DFT results

Within r2SCAN+rVV10, the reaction O-GaEt2* + H2O2 → O-GaEt(OEt)* + H2O (oxidant's insertion; following O-H* + GaEt3 → O-GaEt2* + C2H6; the grafted Ga is bonded to one O and one OH of the surface) on OH-terminated α-cristobalite SiO2(101) with 4.9 OH nm⁻² as single silanols (1.63 nm² cell) (remark: the saddle covers only a later part of the step) is found to have an out-of-plane dipole moment change per cell from the starting surface to the transition state (outward positive) of 0.06 e Å.